Computed values

crystal  space group  system  functional  remark  result
gas-phase dissociation LaCl2(NEt2)⁻ → LaCl(NEt2) + Cl⁻  -  -  ωB97M-V//ωB97X-D3(BJ)  not checked against measurements  D(0 K) 2.71 eV
low quartz (SiO2)  -  Zr_Si–Al_Si center, spin-polarized, total moment 2 μB at charge state +1 and 1 μB at charge state 0, not the lowest-energy structure but a metastable one at charge state 0  HSE06 hybrid DFT  it has rearranged away from the named sites; the same atoms are lower as another defect; one vibration describes it poorly; from an extrapolated curve; such values missed their lab check  Huang–Rhys S of the final charge state +1 after a vertical transition at the geometry of charge state 0 47
hydroxylated m-HfO2(-111) surface (OH coverage: 2.3 nm⁻² terminal, 2.3 nm⁻² bridging)  -  band of the Ta-Cl stretch of Cl bonded to Ta (one mode per cell) at the reacting site after the step O-H* + TaCl5 → O-TaCl4* + HCl, in-plane cell area of 1.3 nm²  DFT (PBEsol)  the product may have lower forms  d_avg of the bonds involved in the stretching mode 2.323 Å
subsurface interstitial O under the N-terminated ε-TaN(10-11) surface  -  most stable subsurface site at depths of 2.15 to 4.3 Å, 1.2 O per nm²  RPBE on rescaled rev-vdW-DF2 geometries  the same calculation in rev-vdW-DF2 missed its lab check on pure metals  E_abs(O) relative to gas-phase H2O minus H2 (negative = energetically favorable) 0.69 eV; ΔE relative to on-surface O 2.66 eV
metal-insulator-metal stack (amorphous HfO2, TiN(001) electrodes)  -  N atom (bonded to 6 Ti at 2.08 to 2.11 Å; 3.0 Å from the defect's centre; 2.1 Å into the electrode from the electrode's other outer plane) at O on N's site (4.2 Å into the electrode from the electrode's outer plane) in a stack  r2SCAN meta-GGA  one small model of the interface; the stack has a lower, rebuilt form  N Bader charge (ground state) -1.85 e
atomic N adsorbed on Si(111), with one OH on each top Si atom  -  θ = 0.87 nm⁻²  RPBE-D3//r²SCAN+rVV10  not checked against measurements; a self-trapped state could be lower; the gap nearly closes, so it's sensitive to the cell and method; an idealized termination; a bond of the surface opens  adsorption energy E_ads (negative = exothermic) -4.31 eV; ΔE_ads relative to ½ N2(g) 0.75 eV
amorphous GaZnO_x (Ga/Zn = 1/2)  -  Zn atom (neighbours O at 1.86, 1.91 and 1.94 Å; nearest metal Zn at 2.76 Å; 2.15 Å from the defect) at an O vacancy (charge +2; the missing O was bonded to 3 Zn; nearest metals Zn at 2.1 Å, Zn at 2.7 Å, Zn at 2.7 Å, Ga at 3.2 Å and Zn at 3.3 Å)  HSE06 ΔSCF on r²SCAN geometries  not checked against measurements; a learned potential made the glass; includes a lasting rearrangement of the glass; without the cell's charged background, about 0.2 eV higher per unit of positive charge  Zn 2p binding energy relative to the average for zinc in the defect-free film 0.71 eV
amorphous In-Ga-Zn-O (In:Ga:Zn = 1:2:1)  -  O atom (bonded to 2 Ga and 2 Zn at 1.83 to 2.36 Å), quenched sample no. 7, free of defects  r²SCAN with semicore states  such values missed their lab check; a learned potential made the glass; the sign means little, as η is near 1  electric quadrupole coupling constant C_Q of the O-17 nucleus 3.62 MHz
thermal ALD of TiSi2 on Si-terminated C49-TiSi2(021) (axes a < c < b) from Ti(CH3)2Cp2, then SiH3N(CH3)2  -  doses: 10 Pa for 2 s then 100 Pa for 10 s, with 5 s purges  a mean-field microkinetic model on r²SCAN+rVV10//rev-vdW-DF2 (worse than guessing on published processes)  this model missed its lab check; the model has no sink for the precursor's carbon, so any that stays limits growth; no growth of TiSi2, with solid Si3N4 favoured; that may be false, as this functional puts deposition too far uphill  net Si loading per cycle at T = 200 °C 0.00 atoms/nm²; net Ti loading per cycle at T = 200 °C 0.00 atoms/nm²
3/4-ML F-covered GaN(0001) (ML = one F per top Ga)  -  ligand transfer F* + Hacac → acac* + HF, which hands acac to a top Ga atom (originally bonded to 3 N and 3 F), surface area of 1.40 nm² per cell  r²SCAN+rVV10  other bonds change too; the polar slab has an unscreened field  O-Ga separation at the saddle point (bond formed in the reaction) 1.89 Å; H-F separation at the saddle point (bond formed in the reaction) 0.97 Å; H-O separation at the saddle point (bond broken in the reaction) 1.79 Å; lower bound on the imaginary frequency of the transition state 550 cm^-1
amorphous Ga-Zn oxide (Ga:Zn = 1:5)  -  Zn atom (bonded to 4 O; 2.51 Å from the defect) at interstitial H (charge -1; as H on metal; nearest metals Zn at 1.7 Å, Zn at 2.0 Å, Zn at 2.4 Å, Zn at 2.5 Å and Zn at 2.9 Å)  r2SCAN meta-GGA  not checked against measurements; a learned potential made the glass; usually not the lowest form at this charge; without the cell's charged background, about 0.2 eV higher per unit of positive charge; with the core hole its sign may differ  initial-state Zn 1s core-level binding energy shift relative to the Zn average in the defect-free film 0.47 eV; initial-state chemical shift of the Zn 1s XPS binding energy from the same atom's defect-free value 0.11 eV
alpha-Al2O3  No. 167  Hf_Al–Ge_Al center, spin-1/2 center with charge -1 and roughly C3 symmetry  DD-PBE0 on HSE06 geometries  -  summed spin population Σρ(Al) 0.02 electrons; summed spin population Σρ(Ge) 0.45 electrons; summed spin population Σρ(Hf) 0.14 electrons; summed spin population Σρ(O) 0.39 electrons
CH3CH(CH3)OH* → CH3CH(CH2)OH* + H* step on the (0001) facet of Ru precovered with 0.6 p-cymene per nm²  -  1.59 nm² cell, cymene: p-cymene  r²SCAN+rVV10//rev-vdW-DF2  the same calculation in rev-vdW-DF2 missed its lab check on clean surfaces' barriers; the clean surface's cell may differ in width  ΔΔE_TS (covered − clean, each vs. gas phase) 0.18 eV
gallium dangling bond back-bonded to three nitrogen atoms near the interface of SiO2 on polar GaN faces  -  0.7 Å into the GaN from interface 1, the Ga face, (0001), of GaN against SiO2, total charge 0, reaction: Ga• + H2S → Ga-SH + H  RPBE + transition-state theory with a kT/h prefactor  one path at one site in one model; a route with other bond changes is lower; the released atom ends up bonded, not free; more than one step, with one saddle converged; not checked against measurements  log10 k_f (k_f in s⁻¹, ZPE-corrected) at 125 °C -5.5; log10 k_f (k_f in s⁻¹, ZPE-corrected) at 400 °C 2.2; log10(k_reverse [s⁻¹]) at 125 °C, incl. ZPE 4.1; log10(k_reverse [s⁻¹]) at 400 °C, incl. ZPE 7.9
SiC  No. 216  C-site O impurity at the Lomer edge dislocation with Si core, Burgers vector 1/2⟨110⟩, line along ⟨110⟩, glide plane (001), core structure: 5/7 ring, one defect per 12.3 Å of line  r2SCAN meta-GGA  the crystal between the cell's cores is strongly sheared  shortest bond length of O at the dislocation core in the +2 charge state 1.72 Å; Löwdin Q(O), core site, charge state +2 -0.79 e; distance r from the core center, most stable site, charge state +2 1.7 Å; excess Voronoi volume of its most stable site in the clean dislocation core, for charge state +2 32.7 %
volume diffusion of Ti in fcc Rh  -  -  DFT (PBEsol)  the same calculation in r2SCAN missed its lab check  E_a (diffusion, incl. any defect formation) 4.07 eV
interstitial oxygen in low-density amorphous InGaZnO4 (5.53 g/cm³)  -  at a site where it rests at charge 0 as a peroxide ion, with O bonded to Zn at 2.00 Å, In at 2.16 Å, and O bonded to Zn at 2.06 Å, Zn at 2.11 Å, In at 2.28 Å, Fermi level at the conduction band minimum, against ½O2  HSE06 (relaxed in HSE06)  a learned potential made the glass; not checked against measurements, and a related check on crystals missed; one site in one model  formation energy in charge state 0 0.77 eV; formation energy in charge state -1 0.25 eV
the product complex of the gas-phase ligand exchange IrCl(CO)3 + Al(N(CH3)2)3 → Ir(N(CH3)2)(CO)3 + Al(N(CH3)2)2Cl  -  singlet  ωB97X-D3(BJ)  -  d(Ir–Cl) for the bond broken by the reaction 4.67 Å; Mayer bond order for the iridium–chlorine bond that undergoes cleavage in the reaction 0.00; d(Al–N) for the bond broken by the reaction 1.92 Å; Mayer bond order for the aluminum–nitrogen bond that undergoes cleavage in the reaction 0.73; Ir–N separation for the bond created by the reaction 2.16 Å; Mayer bond order of the Ir–N bond formed in the reaction 0.40
aqueous Hf-O scission with H3PO4 as the etching species (HfF3-OHf(OH)3 cluster for HfO2)  -  with 3 extra explicit water molecules and 1 M etchant, route where the new group first attaches to the metal  r²SCAN-D4/SMD//B3LYP-D4  this method missed its lab check; the metal has fewer neighbors than in many solids, so may react far more easily than its film; the metal may hold too few waters; ωB97M-V's barriers on metals are below measured ones; forms with a further bridge, which can be much lower, were left out  activation free energy at 25 °C (largest rise from the reactants or any earlier minimum) 44.9 kJ mol⁻¹; log₁₀(k_TST/s⁻¹) per bond (25 °C, [etchant] = 1 M) 4.9
reaction MoO2(acac)2* → MoO2(acac)* + acac* on Mo(110) precovered with 11.4 Si per nm²  -  1.75 nm² cell, acac: acetylacetonate  harmonic transition-state theory on RPBE//rev-vdW-DF2  the barrier may be too high, as the path starts above the reactants' lowest state; DFT didn't follow the whole path; may be too fast, as any rise to the separated fragments isn't counted  200 °C forward rate constant, log10(k/s⁻¹) -6.7; 300 °C forward rate constant, log10(k/s⁻¹) -3.4; 400 °C forward rate constant, log10(k/s⁻¹) -1.1; log10 of the reactive sticking coefficient at 300 °C -9.4
one H atom captured in an O vacancy in a-GaSnZnO_x (Ga:Sn:Zn = 1:2:4)  -  E_F = CBM, chemical-potential references ½O2, ½H2  HISS  a learned potential made the glass; not checked against measurements  σ of the defect formation energy E^f over all sampled sites for q = +1 0.46 eV
gadolinium-doped HfO2 in the polar Pca2_1 phase, Gd on 6.25% of cation sites with compensating V_O on 1.56% of O sites  -  coherent with the (111) plane of the polar phase at +1% biaxial strain, in its own most stable orientation, one SQS supercell (Hf30Gd2O63)  DFT (PBEsol)  not checked against measurements  shortest axis of the pseudocubic unit cell 5.058 Å; intermediate edge length of the pseudocubic cell 5.094 Å; length of the longest pseudocubic cell edge 5.265 Å
unmodified tungsten (110)  -  ordered monolayer of the thiol C18H38S (R-SH → RS* + ½ H2, R = octadecyl), areal density 4.04 nm⁻², 2-molecule supercell  optB88-vdW on rev-vdW-DF2 geometries  not checked against measurements  monolayer formation energy per molecule from the uncoated substrate and the vapor (negative values favorable) -4.34 eV
monoclinic Ga2O3  -  In_Ga–Fe_Ga center, charge 0, spin 5/2, on the Ga site with 6 O at a mean 2.00 Å and the Ga site with 6 O at a mean 2.00 Å, about C1 symmetry, nucleus: O with 2 Ga at 1.83 to 1.94 Å and 1 Fe at 1.95 Å, 1.95 Å from the atom with the most spin  r²SCAN on HSE06 geometries  in a test radical the isotropic part was over 25% off the all-electron value  isotropic hyperfine parameter a for ¹⁷O -15.9 MHz; anisotropic part b of the ¹⁷O hyperfine interaction (A∥ = a_iso + 2b) -2.59 MHz
ordered Hf0.5Zr0.5O2  No. 7  V_O–Ga_Hf center, on the O sublattice with 2 Hf and 1 Zr neighbours, average bond length 2.11 Å, total magnetization 1 μB for q = 0 and 0 μB for q = -1  r²SCAN + one-dimensional multiphonon theory with HSE06 coupling  one charge is never the lowest (negative U); one vibration describes it poorly; the host also self-traps holes; other routes probably dominate; such values missed their lab check badly, and real capture can be far faster  direct NMP hole capture cross section, 300 K, charge state -1 4.8e-18 cm²